DFT results

LiSr6La2V3O16 (P-1), (001) surface, on: anion by r²SCAN+U => E_ads(CH₃) on an anion 0.18 eV